Calculated properties

| crystal | case | functional | remark | result |
|---|---|---|---|---|
| MoO(C6H6)* → Mo(C6H6)* + O* on Mo(110) precovered with 10.7 O/nm² | A = 1.12 nm² | harmonic transition-state theory on RPBE//rev-vdW-DF2 | the layer rearranges into a higher form than its reference, and a lower one may exist; the layer has a lower arrangement that the search missed; the barrier may be far too high, as the path may not begin at the reactant's lowest pose; only an estimate, as no saddle converged; may be too fast, as any rise to the separated fragments isn't counted | log10 kf(200 °C) in s⁻¹ -6.1; log10 kf(300 °C) in s⁻¹ -2.8; log10 kf(400 °C) in s⁻¹ -0.5 |
| CH3N(CH3)CH2CH(a) → N(CH3)2(a) + CH2CH(a) at the Si-terminated CoSi2(111) surface | - | harmonic transition-state theory on rev-vdW-DF2 | this method missed its lab check on barriers; no saddle was found on the path | log10 kf(200 °C) in s⁻¹ 6.6; log10 kf(300 °C) in s⁻¹ 8.3; log10 kf(400 °C) in s⁻¹ 9.5; lg(k_rev/s⁻¹) at 300 °C, site-normalised, unit coverages 8.1 |
| reaction Ta((CH3)3CN)(NH2)* → Ta((CH3)3CN)(NH)* + H* on N-terminated ε-TaN(10-11) | - | harmonic transition-state theory on rev-vdW-DF2 | this method missed its lab check on barriers; the barrier may be too low, as DFT didn't follow the whole path | log10 kf(200 °C) in s⁻¹ 2.3; log10 kf(300 °C) in s⁻¹ 4.2; log10 kf(400 °C) in s⁻¹ 5.5; lg(k_rev/s⁻¹) at 300 °C, site-normalised, unit coverages -2.5 |
| CH2CHCHCH2(a) → CH2CHCHCH(a) + H(a) on the Si-terminated (111) face of TiSi2, Strukturbericht C54 | - | harmonic transition-state theory on RPBE//rev-vdW-DF2 | - | log10 kf(200 °C) in s⁻¹ 1.9; log10 kf(300 °C) in s⁻¹ 3.8; log10 kf(400 °C) in s⁻¹ 5.1; log10 of the reaction probability per gas-surface collision at 300 °C -11.1 |
| scission of surface-bound Al(C2H5)3I into surface-bound Al(C2H5)2I and C2H5 on the Al/Sc termination of Al3Sc(111) | - | harmonic transition-state theory on rev-vdW-DF2 | this method missed its lab check on barriers; no saddle, as the path falls straight to the products | log10 kf(200 °C) in s⁻¹ 7.1; log10 kf(300 °C) in s⁻¹ 7.8; log10 kf(400 °C) in s⁻¹ 8.4 |
| Al–N(CH3)2 bond scission in Al(N(CH3)2)2Cl* yielding Al(N(CH3)2)Cl* and N(CH3)2* on the Al/Ni-terminated NiAl(110) slab | - | harmonic transition-state theory on optB88-vdW//rev-vdW-DF2 | the same calculation in rev-vdW-DF2 missed its lab check on barriers; close to its periodic image, so may depend on the cell's size | log10 kf(200 °C) in s⁻¹ 5.5; log10 kf(300 °C) in s⁻¹ 6.9; log10 kf(400 °C) in s⁻¹ 8.0; lg(k_rev/s⁻¹) at 300 °C, site-normalised, unit coverages 11.3; log10 of the reaction probability per gas-surface collision at 300 °C 0.0 |
| decomposition of adsorbed HBr to Br and H adatoms on the Si-terminated (10-11) face of hexagonal-phase MoSi2 | - | harmonic transition-state theory on rev-vdW-DF2 | this method missed its lab check on barriers | log10 kf(200 °C) in s⁻¹ 11.6; log10 kf(300 °C) in s⁻¹ 11.6; log10 kf(400 °C) in s⁻¹ 11.6; log10 of the reaction probability per gas-surface collision at 300 °C -0.5 |
| CHNC(CH3)NC(ads) → CNC(CH3)NC(ads) + H(ads) on the Rh(111) surface | - | harmonic transition-state theory on rev-vdW-DF2 | this method missed its lab check on barriers; no saddle, as the path falls straight to the products | log10 kf(200 °C) in s⁻¹ 5.3; log10 kf(300 °C) in s⁻¹ 6.8; log10 kf(400 °C) in s⁻¹ 7.8; lg(k_rev/s⁻¹) at 300 °C, site-normalised, unit coverages 2.2 |
| the reaction C2H2* → 2 CH* on Al/Ir-terminated IrAl(110) | - | harmonic transition-state theory on RPBE//rev-vdW-DF2 | - | log10 kf(200 °C) in s⁻¹ -7.7; log10 kf(300 °C) in s⁻¹ -4.1; log10 kf(400 °C) in s⁻¹ -1.5; lg(k_rev/s⁻¹) at 300 °C, site-normalised, unit coverages 3.4; log10 of the reaction probability per gas-surface collision at 300 °C -3.5 |
| reaction Ru(hfac)* → Ru* + hfac* on Ru(0001) | hfac: hexafluoroacetylacetonate | harmonic transition-state theory on rev-vdW-DF2 | this method missed its lab check on barriers; an earlier saddle may be higher | log10 kf(200 °C) in s⁻¹ 10.6; log10 kf(300 °C) in s⁻¹ 11.0; log10 kf(400 °C) in s⁻¹ 11.3; lg(k_rev/s⁻¹) at 300 °C, site-normalised, unit coverages 9.4 |
| reaction CuCl* + Al* → AlCl* + Cu* on Al-terminated θ-CuAl2(001) precovered with 15.7 Al per nm² | A = 1.46 nm² | harmonic transition-state theory on RPBE//rev-vdW-DF2 | the surface itself rearranges; an adsorbed state may be short-lived; it may split as it lands; the barrier may be too low, as DFT didn't follow the whole path; only an estimate, as no saddle converged | log10 of the site-normalized forward rate constant in s⁻¹ at unit coverages, 200 °C 8.4; log10 of the site-normalized forward rate constant in s⁻¹ at unit coverages, 300 °C 9.1; log10 of the site-normalized forward rate constant in s⁻¹ at unit coverages, 400 °C 9.7 |
| the reaction Rh(CH2CHCH2)3* → Rh(CH2CHCH2)2* + CH2CHCH2* on Al/Rh-terminated RhAl(110) | - | harmonic transition-state theory on rev-vdW-DF2 | this method missed its lab check on barriers; only an estimate, as no saddle converged | log10 kf(200 °C) in s⁻¹ 5.4; log10 kf(300 °C) in s⁻¹ 6.7; log10 kf(400 °C) in s⁻¹ 7.6; lg(k_rev/s⁻¹) at 300 °C, site-normalised, unit coverages -14.3; log10 of the reaction probability per gas-surface collision at 300 °C -4.0 |
| dissociation of adsorbed SiCl2 into SiCl* and Cl* on Si-terminated NbSi2(10-12) | - | harmonic transition-state theory on optB88-vdW//rev-vdW-DF2 | the same calculation in rev-vdW-DF2 missed its lab check on barriers | log10 kf(200 °C) in s⁻¹ 9.1; log10 kf(300 °C) in s⁻¹ 9.7; log10 kf(400 °C) in s⁻¹ 10.1; lg(k_rev/s⁻¹) at 300 °C, site-normalised, unit coverages 3.7; log10 of the reaction probability per gas-surface collision at 300 °C 0.0 |
| Al(C2H5)F2(a) → AlF2(a) + C2H5(a) at the Al-terminated RuAl(100) surface | - | harmonic transition-state theory on rev-vdW-DF2 | this method missed its lab check on barriers | log10 kf(200 °C) in s⁻¹ -0.8; log10 kf(300 °C) in s⁻¹ 1.6; log10 kf(400 °C) in s⁻¹ 3.3; lg(k_rev/s⁻¹) at 300 °C, site-normalised, unit coverages 7.2; log10 of the reaction probability per gas-surface collision at 300 °C 0.0 |
| CNH2* dissociation to CNH* + H* on Ni-terminated δ-Ni2Si(100) (cell axes ordered b < a < c) | - | harmonic transition-state theory on optB88-vdW//rev-vdW-DF2 | the same calculation in rev-vdW-DF2 missed its lab check on barriers | log10 kf(200 °C) in s⁻¹ 5.4; log10 kf(300 °C) in s⁻¹ 6.9; log10 kf(400 °C) in s⁻¹ 8.0; lg(k_rev/s⁻¹) at 300 °C, site-normalised, unit coverages 2.7 |
| dissociation of adsorbed SiH3Cl into SiH3* and Cl* on Si-terminated NiSi2(111) | - | harmonic transition-state theory on optB88-vdW//rev-vdW-DF2 | the same calculation in rev-vdW-DF2 missed its lab check on barriers | log10 kf(200 °C) in s⁻¹ 5.2; log10 kf(300 °C) in s⁻¹ 6.3; log10 kf(400 °C) in s⁻¹ 7.0; lg(k_rev/s⁻¹) at 300 °C, site-normalised, unit coverages -1.2; log10 of the reaction probability per gas-surface collision at 300 °C -5.8 |
| dissociation of adsorbed CH2N into CH2* and N* on Al-terminated Al3Ti(110) | - | harmonic transition-state theory on optB88-vdW//rev-vdW-DF2 | the same calculation in rev-vdW-DF2 missed its lab check on barriers | log10 kf(200 °C) in s⁻¹ 2.2; log10 kf(300 °C) in s⁻¹ 4.1; log10 kf(400 °C) in s⁻¹ 5.5; lg(k_rev/s⁻¹) at 300 °C, site-normalised, unit coverages 0.0 |
| CH2NH2* → CH2NH* + H* on Al/Co-terminated CoAl(110) | - | harmonic transition-state theory on optB88-vdW//rev-vdW-DF2 | the same calculation in rev-vdW-DF2 missed its lab check on barriers | log10 kf(200 °C) in s⁻¹ 5.7; log10 kf(300 °C) in s⁻¹ 7.0; log10 kf(400 °C) in s⁻¹ 8.0; lg(k_rev/s⁻¹) at 300 °C, site-normalised, unit coverages -0.8 |
| fragmentation of surface-bound MoO(OH)N into surface-bound MoON and OH on the (001) face of beta-Mo2N terminated by molybdenum and nitrogen | - | harmonic transition-state theory on optB88-vdW//rev-vdW-DF2 | the same calculation in rev-vdW-DF2 missed its lab check on barriers | log10 kf(200 °C) in s⁻¹ 0.9; log10 kf(300 °C) in s⁻¹ 2.9; log10 kf(400 °C) in s⁻¹ 4.3; lg(k_rev/s⁻¹) at 300 °C, site-normalised, unit coverages 9.7 |
| reaction TiCl4* + SiH3* → TiCl3* + SiH3Cl* on Si-terminated TiSi(210) (axes b < c < a) | - | harmonic transition-state theory on optB88-vdW//rev-vdW-DF2 | the same calculation in rev-vdW-DF2 missed its lab check on barriers | log10 of the site-normalized forward rate constant in s⁻¹ at unit coverages, 200 °C 3.9; log10 of the site-normalized forward rate constant in s⁻¹ at unit coverages, 300 °C 5.5; log10 of the site-normalized forward rate constant in s⁻¹ at unit coverages, 400 °C 6.6; lg(k_rev/s⁻¹) at 300 °C, site-normalised, unit coverages 6.4 |
| reaction Ir(EtCp)(cod)* + H* → Ir(cod)* + EtCpH* on Ir(111) | EtCpH: 1-ethylcyclopentadiene, cod: 1,5-cyclooctadiene | harmonic transition-state theory on RPBE//rev-vdW-DF2 | the path may rise further; only an estimate, as no saddle converged | log10 of the site-normalized forward rate constant in s⁻¹ at unit coverages, 200 °C -4.9; log10 of the site-normalized forward rate constant in s⁻¹ at unit coverages, 300 °C -2.0; log10 of the site-normalized forward rate constant in s⁻¹ at unit coverages, 400 °C 0.0; lg(k_rev/s⁻¹) at 300 °C, site-normalised, unit coverages -12.9 |
| Ti(NH3)F4* → Ti(NH3)F3* + F* on N/Ti-terminated TiN(100) | - | harmonic transition-state theory on r2SCAN+rVV10//rev-vdW-DF2 | the same calculation in rev-vdW-DF2 missed its lab check on barriers | log10 kf(200 °C) in s⁻¹ -5.2; log10 kf(300 °C) in s⁻¹ -2.3; log10 kf(400 °C) in s⁻¹ -0.2 |
| the reaction WI3* → WI2* + I* on Si-terminated tetragonal WSi2(112) | - | harmonic transition-state theory on rev-vdW-DF2 | this method missed its lab check on barriers | log10 kf(200 °C) in s⁻¹ 11.6; log10 kf(300 °C) in s⁻¹ 11.7; log10 kf(400 °C) in s⁻¹ 11.8; lg(k_rev/s⁻¹) at 300 °C, site-normalised, unit coverages 10.3 |
| step in which surface-bound Al(CH3CH(CH2)CH3)3 and TiBr4 react to leave Al(CH3CH(CH2)CH3)3Br and TiBr3 bound to the aluminum-terminated (110) face of gamma-TiAl | - | harmonic transition-state theory on optB88-vdW//rev-vdW-DF2 | the same calculation in rev-vdW-DF2 missed its lab check on barriers; the saddle is only one stage's, and another may be higher; DFT didn't follow the whole path | log10 of the site-normalized forward rate constant in s⁻¹ at unit coverages, 200 °C 10.2; log10 of the site-normalized forward rate constant in s⁻¹ at unit coverages, 300 °C 10.8; log10 of the site-normalized forward rate constant in s⁻¹ at unit coverages, 400 °C 11.3; lg(k_rev/s⁻¹) at 300 °C, site-normalised, unit coverages 9.1 |
| the reaction Ru(EtCp)2* + H* → Ru(EtCp)* + EtCpH* on Ru/Si-terminated CsCl-type RuSi(110) | EtCpH: 1-ethylcyclopentadiene | harmonic transition-state theory on r2SCAN+rVV10//rev-vdW-DF2 | the same calculation in rev-vdW-DF2 missed its lab check on barriers; the path may rise further; only an estimate, as no saddle converged | log10 of the site-normalized forward rate constant in s⁻¹ at unit coverages, 200 °C 6.1; log10 of the site-normalized forward rate constant in s⁻¹ at unit coverages, 300 °C 7.2; log10 of the site-normalized forward rate constant in s⁻¹ at unit coverages, 400 °C 7.9; lg(k_rev/s⁻¹) at 300 °C, site-normalised, unit coverages -0.7 |
| the reaction W((CH3)3CN)* → W(CH3C(CH2)(CH3)N)* + H* on W(110) | - | harmonic transition-state theory on r2SCAN+rVV10//rev-vdW-DF2 | the same calculation in rev-vdW-DF2 missed its lab check on barriers; a bond is so stretched that an adsorbate may be little more than its pieces; a ligand is bound by another atom than usual; the barrier may be far too high, as the path may not begin at the reactant's lowest pose | log10 kf(200 °C) in s⁻¹ 0.3; log10 kf(300 °C) in s⁻¹ 2.5; log10 kf(400 °C) in s⁻¹ 4.1 |
| reaction CH* → C* + H* on Ni/Si-terminated NiSi(010) (axes b < a < c) | - | harmonic transition-state theory on optB88-vdW//rev-vdW-DF2 | the same calculation in rev-vdW-DF2 missed its lab check on barriers | log10 kf(200 °C) in s⁻¹ 3.1; log10 kf(300 °C) in s⁻¹ 4.9; log10 kf(400 °C) in s⁻¹ 6.1; lg(k_rev/s⁻¹) at 300 °C, site-normalised, unit coverages 8.5 |
| the reaction CH2N* → CH2* + N* on Cu(111) | - | harmonic transition-state theory on optB88-vdW//rev-vdW-DF2 | the same calculation in rev-vdW-DF2 missed its lab check on barriers | log10 kf(200 °C) in s⁻¹ -12.1; log10 kf(300 °C) in s⁻¹ -7.9; log10 kf(400 °C) in s⁻¹ -4.9; lg(k_rev/s⁻¹) at 300 °C, site-normalised, unit coverages 8.8 |
| the reaction Ta(N(CH3)2)5* → Ta(N(CH3)2)4* + N(CH3)2* on Al-terminated Al3Ta(110) | - | harmonic transition-state theory on optB88-vdW//rev-vdW-DF2 | the same calculation in rev-vdW-DF2 missed its lab check on barriers | log10 kf(200 °C) in s⁻¹ 2.7; log10 kf(300 °C) in s⁻¹ 3.8; log10 kf(400 °C) in s⁻¹ 4.6; lg(k_rev/s⁻¹) at 300 °C, site-normalised, unit coverages -7.5; log10 of the reaction probability per gas-surface collision at 300 °C -5.7 |